Calculated properties

## monoclinic Zn$_{2}$CdGe$_{3}$As$_{6}$ (C2, no. 5)
SCAN results
remark: doubtful: it includes the strain energy of another functional's geometry
energy relative to the composition-weighted average of ZnGeAs$_{2}$ and CdGeAs$_{2}$ in their P$\bar{4}$m2 forms: 6.169 meV per atom